With PBE+D3(BJ), we obtain for HfSnS2Te2 (space group P3m1) a density of states within about 0.2 eV of the Fermi level of 0.276 states/eV per atom. With AM05, we obtain for a sheet of InGaSeTe (+2.4% biaxial strain in its plane) an electron effective mass of 0.19 electron masses.